{"compound": "Sc₅SiSe₄S", "space_group": "C2/m, no. 12", "system": "biaxially strained by -3% in the (001) plane", "method": "v2-sregTM", "electronic DOS in a window of about ±0.4 eV centered on the Fermi energy [states/eV per atom]": 0.230}
{"compound": "FeNi2Se4", "space_group": "C2/m", "system": "spins up-up-down", "method": "LDA", "electronic DOS in a window of about ±0.4 eV centered on the Fermi energy [states/eV per atom]": 0.840, "maximum local spin moment [μ_B]": 0.336}
{"compound": "MoNbS₄", "space_group": "Amm2, no. 38", "method": "rVV10", "electronic DOS in a window of about ±0.4 eV centered on the Fermi energy [states/eV per atom]": 0.394}
{"compound": "Mo₂WMn₆Si₃", "space_group": "C2/m, no. 12", "method": "HISS", "electronic DOS in a window of about ±0.4 eV centered on the Fermi energy [states/eV per atom]": 0.071}
{"compound": "VS₂", "space_group": "Fd3̄m, no. 227", "method": "r²SCAN+SOC", "electronic DOS in a window of about ±0.4 eV centered on the Fermi energy [states/eV per atom]": 0.668, "maximum local spin moment [μ_B]": 1.172, "maximum absolute local orbital moment [μ_B]": 0.024}
{"compound": "Ni₅Si₂", "space_group": "C2/c, no. 15", "system": "same cell size and shape as Pd₅Si₂", "method": "PBEsol", "electronic DOS in a window of about ±0.4 eV centered on the Fermi energy [states/eV per atom]": 0.836}
{"compound": "Ag₁₂Sn₂BiP", "space_group": "I4/mmm, no. 139", "method": "optB88-vdW", "electronic DOS in a window of about ±0.4 eV centered on the Fermi energy [states/eV per atom]": 0.287}
{"compound": "Sc₈VCu₂", "space_group": "C2/m, no. 12", "method": "PBEsol", "electronic DOS in a window of about ±0.4 eV centered on the Fermi energy [states/eV per atom]": 0.993, "spin polarisation in the vicinity of the Fermi level [%]": -12.15, "maximum local spin moment [μ_B]": 2.125}